DFT results

LaScO3 in P3m1 was studied in DFT (PBEsol), where its hole effective mass m_h* harmonically averaged over directions equals 1.991 mₑ. Within DFT (PBE), ScPb2TaO6 in Pmm2 (remark: doubtful) is found to have a hole effective mass m_h* harmonically averaged over directions of 0.575 mₑ. Within GFN1-xTB (tight binding), ordered MoS0.75Se1.25 in Pm (-1% uniaxial strain parallel to [100]) (remark: doubtful: it relaxed to a cell whose proportions differ from the given one's by over 8%) is found to have a hole effective mass m_h* harmonically averaged over directions of 1.199 mₑ, a total energy per atom referenced to zero strain of 0.773 meV atom⁻¹ and a uniaxial stress σ (positive in tension) of -1.294 GPa. CsPbCl2Br in P4/mmm (-1% uniaxial strain along [100]) was studied in DFT (PBE), where its hole effective mass m_h* harmonically averaged over directions equals 0.189 mₑ, its total energy per atom referenced to zero strain equals 0.611 meV atom⁻¹ and its uniaxial stress σ (positive in tension) equals -0.494 GPa.